At the r²SCAN level, W at the Y position in rhombohedral YOF (space group R3̄m) shows a QTAIM charge of the W atom with the defect in the -4 charge state of 0.22 e.

According to ωB97M-V/C-PCM//B3LYP-D4, the aqueous cleavage of the Si-C bond of Si(OH)3-CH=CH2 (a cluster model of a low-k film, as made or after a plasma) by water (3 further explicit waters, in pure water, direct path with no adduct) (remark: this method missed its lab check) has a Gibbs free energy of association of the separated reactants into the reactant complex at 25 °C of 13.0 kJ mol⁻¹, a Gibbs energy of the transition state relative to the separated reactants (Si-O forms, Si-C breaks and 4 H transfers, 25 °C) of 172.7 kJ/mol and a free energy of the product complex with respect to the isolated reactants at 25 °C of -78.0 kJ mol⁻¹.

According to r2SCAN with HSE06 band edges, interstitial Ti in α-AlF3 (space group R-3c) (remark: a lower state may be missing) has a lowest value of q among the stable charge states of -2 e.

At the r2SCAN+rVV10 level, CO adsorbed on the fluorinated wurtzite ZnO(101̄0) surface with a surface F density of 11.9 nm⁻² (coverage 0.75 per nm², intact) (remark: the surface is metastable, as it has a lower form; a bond of the surface opens) shows an E_def,surf of 4.86 eV, an adsorbate preparation energy of 0.88 eV, an adsorbate-slab interaction energy, excluding deformation energies of -6.17 eV, a ΔEc,nl on adsorption (nonlocal dispersion term) of -0.20 eV, a zero-point vibrational energy difference upon adsorption of 0.12 eV and a highest harmonic wavenumber of the adsorbate of 1470 cm⁻¹.